Simulation summary

transition-state theory on rev-vdW-DF2//r²SCAN+rVV10 gives tricarbonyl(trimethylenemethane)ruthenium adsorbed on a full inhibitor layer of (dimethylamino)trimethylsilane (bound by SiMe3(NMe2) → SiC3H9* + C2H6N*; 1.1 per nm²), less one molecule per cell, on molybdenum (110) surface with an ordered (2×1) oxygen adlayer in three-fold hollows at half-monolayer coverage (1.82 nm² cell) (remark: not checked against measurements; with estimated vibrations) an Arrhenius parameter Ea of molecular desorption at 250 °C of 0.53 eV, a lg(k_des/s⁻¹), molecular desorption, T = 150 °C of 11.2 and a lg(k_des/s⁻¹), molecular desorption, T = 250 °C of 12.4.
transition-state theory on optB88-vdW//r²SCAN+rVV10 gives MoO2Cl2 adsorbed on a full inhibitor layer of 1,2-ethanedithiol (bound by ethanedithiol → C2H5S2* + ½ H2; 3.4 per nm²), less one molecule per cell, on bare TiN(100) (1.78 nm² cell) (remark: not checked against measurements; the reference layer relaxed to a lower form; with estimated vibrations) an Arrhenius parameter Ea of molecular desorption at 400 °C of 2.78 eV, a lg(k_des/s⁻¹), molecular desorption, T = 250 °C of -7.7, a lg(k_des/s⁻¹), molecular desorption, T = 400 °C of -1.7 and a lg(k_des/s⁻¹), molecular desorption, T = 550 °C of 2.1.
transition-state theory on HSE06-D3(BJ)//r²SCAN+rVV10 gives bis(N,N'-diisopropylacetamidinato)manganese adsorbed on non-crystalline Si3N4 with 4.3 surface NH2 and 4.3 surface NH per square nanometer (2.33 nm² cell) (remark: not checked against measurements; one patch of a glass that a learned potential made; the adsorbed molecule has a nearly broken bond; the slab has a lower form) an Arrhenius parameter Ea of molecular desorption at 250 °C of 1.40 eV, a lg(k_des/s⁻¹), molecular desorption, T = 150 °C of 4.9, a lg(k_des/s⁻¹), molecular desorption, T = 250 °C of 8.1, a lg(k_des/s⁻¹), molecular desorption, T = 350 °C of 10.3 and a lg(k_des/s⁻¹), molecular desorption, T = 450 °C of 11.8.
transition-state theory on rev-vdW-DF2//r²SCAN+rVV10 predicts that triisobutylaluminium adsorbed on a full inhibitor layer of aniline (bound by aniline → C6H6N* + ½ H2; 2.7 per nm²), less one molecule per cell, on clean W(110) (1.48 nm² cell) (remark: not checked against measurements; with estimated vibrations) has an Arrhenius parameter Ea of molecular desorption at 250 °C of 1.45 eV, a lg(k_des/s⁻¹), molecular desorption, T = 150 °C of 2.2, a lg(k_des/s⁻¹), molecular desorption, T = 250 °C of 5.5 and a lg(k_des/s⁻¹), molecular desorption, T = 350 °C of 7.7.
transition-state theory on optB88-vdW//r²SCAN+rVV10 predicts that bis(ethylcyclopentadienyl)ruthenium adsorbed on a full inhibitor layer of phenylphosphonic acid (bound by PhPO3H2 + OH* → PC6H6O3* + H2O; 3.4 per nm²), less one molecule per cell, on amorphous SiO2 surface bearing 4.1 OH groups per nm² (1.45 nm² cell) (remark: not checked against measurements; one patch of a glass that a learned potential made; the slab has a lower form; with estimated vibrations) has an Arrhenius parameter Ea of molecular desorption at 250 °C of 0.92 eV, a lg(k_des/s⁻¹), molecular desorption, T = 150 °C of 7.2, a lg(k_des/s⁻¹), molecular desorption, T = 250 °C of 9.3 and a lg(k_des/s⁻¹), molecular desorption, T = 350 °C of 10.8.
transition-state theory on rev-vdW-DF2//r²SCAN+rVV10 predicts that tris(acetylacetonato)ruthenium adsorbed on a full inhibitor layer of (dimethylamino)trimethylsilane (bound by SiMe3(NMe2) → SiC5H14N* + ½ H2; 1.9 per nm²) on clean Ru(0001) (1.57 nm² cell) (remark: not checked against measurements; with estimated vibrations) has an Arrhenius parameter Ea of molecular desorption at 250 °C of 0.73 eV, a lg(k_des/s⁻¹), molecular desorption, T = 150 °C of 10.9 and a lg(k_des/s⁻¹), molecular desorption, T = 250 °C of 12.6.
transition-state theory on r²SCAN+rVV10 gives Mo(CO)6 adsorbed on wurtzite-phase ZnO(0001) hydroxylated to a coverage of 5.6 bridge-bonded OH per nm² (1.08 nm² cell) (remark: not checked against measurements; the polar slab has an unscreened field) an Arrhenius parameter Ea of molecular desorption at 250 °C of 0.48 eV, a log10 of the pre-exponential for desorption of the adsorbed molecule without reaction, in s⁻¹, at 250 °C of 16.9, a lg(k_des/s⁻¹), molecular desorption, T = 150 °C of 11.2, a lg(k_des/s⁻¹), molecular desorption, T = 250 °C of 12.3 and a lg(k_des/s⁻¹), molecular desorption, T = 350 °C of 13.0.
transition-state theory on rev-vdW-DF2//r²SCAN+rVV10 gives MoCl5 adsorbed on a full inhibitor layer of pyridine (bound by pyridine → C5H4N* + ½ H2; 4.2 per nm²), less one molecule per cell, on clean Pt(111) (1.67 nm² cell) (remark: not checked against measurements; the inhibitors move aside, over an unknown barrier; with estimated vibrations) an Arrhenius parameter Ea of molecular desorption at 400 °C of 1.52 eV, a lg(k_des/s⁻¹), molecular desorption, T = 250 °C of 3.5, a lg(k_des/s⁻¹), molecular desorption, T = 400 °C of 6.8 and a lg(k_des/s⁻¹), molecular desorption, T = 550 °C of 8.8.
transition-state theory on ωB97M-V//r²SCAN+rVV10 gives GaCl3 adsorbed on a full inhibitor layer of (dimethylamino)trimethylsilane (bound by SiMe3(NMe2) + H* → SiC3H9* + C2H7N; 2.5 per nm²), less one molecule per cell, on amorphous HfO2 surface bearing 6.7 OH groups per nm² (1.19 nm² cell) (remark: not checked against measurements; one patch of a glass that a learned potential made; with estimated vibrations) an Arrhenius parameter Ea of molecular desorption at 250 °C of 1.96 eV, a lg(k_des/s⁻¹), molecular desorption, T = 150 °C of -5.2, a lg(k_des/s⁻¹), molecular desorption, T = 250 °C of -0.8 and a lg(k_des/s⁻¹), molecular desorption, T = 350 °C of 2.3.
transition-state theory on r²SCAN+rVV10 gives tetrakis(dimethylamido)hafnium adsorbed on a full inhibitor layer of 1,3-diisopropylimidazol-2-ylidene (bound by IiPr → IiPr*; 1.3 per nm²), less one molecule per cell, on clean Cu(111) (1.48 nm² cell) (remark: not checked against measurements; with estimated vibrations) an Arrhenius parameter Ea of molecular desorption at 250 °C of 1.53 eV, a log10 of the pre-exponential for desorption of the adsorbed molecule without reaction, in s⁻¹, at 250 °C of 22.3, a lg(k_des/s⁻¹), molecular desorption, T = 150 °C of 4.0, a lg(k_des/s⁻¹), molecular desorption, T = 250 °C of 7.5 and a lg(k_des/s⁻¹), molecular desorption, T = 350 °C of 9.9.
transition-state theory on optB88-vdW//r²SCAN+rVV10 predicts that tetrakis(dimethylamido)hafnium adsorbed on a full inhibitor layer of (dimethylamino)trimethylsilane (bound by SiMe3(NMe2) → SiC5H14N* + H*; 2.7 per nm²) on clean (111) face of CoSi2 exposing a Si-Co-Si triple layer (1.10 nm² cell) (remark: not checked against measurements; with estimated vibrations) has an Arrhenius parameter Ea of molecular desorption at 250 °C of 0.87 eV, a lg(k_des/s⁻¹), molecular desorption, T = 150 °C of 8.7, a lg(k_des/s⁻¹), molecular desorption, T = 250 °C of 10.7 and a lg(k_des/s⁻¹), molecular desorption, T = 350 °C of 12.0.
transition-state theory on ωB97M-V//r²SCAN+rVV10 predicts that bis(cyclopentadienyl)ruthenium adsorbed on amorphous InGaZnO4 surface bearing 6.9 OH groups per nm² (1.16 nm² cell) (remark: not checked against measurements; one patch of a glass that a learned potential made; the slab has a lower form) has an Arrhenius parameter Ea of molecular desorption at 250 °C of 0.91 eV, a lg(k_des/s⁻¹), molecular desorption, T = 150 °C of 5.7, a lg(k_des/s⁻¹), molecular desorption, T = 250 °C of 7.8, a lg(k_des/s⁻¹), molecular desorption, T = 350 °C of 9.2 and a lg(k_des/s⁻¹), molecular desorption, T = 450 °C of 10.1.
transition-state theory on HSE06-D3(BJ)//r²SCAN+rVV10 gives bis(ethylcyclopentadienyl)ruthenium adsorbed on a full inhibitor layer of aniline (bound by aniline + OH* → C6H6N* + H2O; 2.7 per nm²), less one molecule per cell, on amorphous MoO3 with 4.1 OH per nm² (a model of molybdenum's native oxide) (1.46 nm² cell) (remark: not checked against measurements; one patch of a glass that a learned potential made; with estimated vibrations) an Arrhenius parameter Ea of molecular desorption at 250 °C of 0.98 eV, a lg(k_des/s⁻¹), molecular desorption, T = 150 °C of 6.6, a lg(k_des/s⁻¹), molecular desorption, T = 250 °C of 8.8 and a lg(k_des/s⁻¹), molecular desorption, T = 350 °C of 10.3.